{"compound": "RbAg(CN)3", "space_group": "C222", "method": "r2SCAN meta-GGA", "cell volume per atom [Å³/atom]": 36.5}